Q: What does PBE give for ordered Ba₀.₅Sr₀.₅F₂ (No. 123) ((100) plane strained biaxially by -1%) (remark: without LO-TO splitting)?
A: The highest phonon wavenumber at q = 0 (without LO–TO splitting) is 331 1/cm.

Task: estimate the PBE result for TiW (No. 65) (ε_[010] = +3%, uniaxial) (remark: doubtful).
Answer: E(ε) − E(0) 9.066 meV/atom

Task: estimate the PBE result for TiHf₂C₂N (No. 107) (ε_[110] = -4.5%, uniaxial).
Answer: electronic density of states near the Fermi level (within about 0.2 eV) 0.233 states/eV per atom

Task: estimate the rev-vdW-DF2 result for WMoS2Se2 (P-6m2) (-3.6% biaxial strain in the (0001) plane).
Answer: relative change in the (0001) interplanar spacing 1.645 %

Q: What does PBEsol give for HfPtSi₂ (No. 51)?
A: The electronic density of states near the Fermi level (within about 0.2 eV) is 0.516 states/eV per atom.

Task: estimate the optB88-vdW result for NbAg₂ (No. 139) (at 9 GPa).
Answer: electronic density of states near the Fermi level (within about 0.2 eV) 0.690 states/eV per atom and average Fermi velocity 5.423 10⁵ m/s

Task: estimate the rSCAN result for InAl2N3 (P3m1).
Answer: calculated bandgap energy 0.94 eV

Q: What does PBE give for a two-dimensional (2D) nanosheet of Sb₂Se₂Te (uniaxial strain of +0.75% in the sheet plane, transverse to the shortest primitive vector)?
A: The electron affinity (EA) is 4.82 eV.

Q: What does PET-MAD-S 1.6 (machine-learned potential) give for alpha-WP₂ (ε_[001] = +2.4%, uniaxial)?
A: The E(ε) − E(0) is 6.611 meV/atom and the longitudinal stress in uniaxial tension (+) or compression (−) is 6.081 GPa.

Q: What does r²SCAN give for BaMgB₈ (No. 31) (in the CaMgB₈ lattice)?
A: The electronic density of states near the Fermi level (within about 0.4 eV) is 0.053 states/eV per atom.

Task: estimate the PET-OMat-S (machine-learned potential) result for ZrTa₆C₇ (No. 166).
Answer: enthalpy of formation -0.69 eV per atom

Task: estimate the PBEsol result for AgLiCuS2 (I-4m2) (at 8 GPa).
Answer: electronic density of states near the Fermi level (within about 0.2 eV) 0.514 states/eV per atom